| crystal | space group | system | method | volume [Å³/atom] |
|---|---|---|---|---|
| CaPdCu | Imma | - | PET-OMat-S (machine-learned potential) | 18.2 |
| Hf2S3Se | Pm | under biaxial strain of -0.75% in the (100) plane | DFT (LDA) | 21.1 |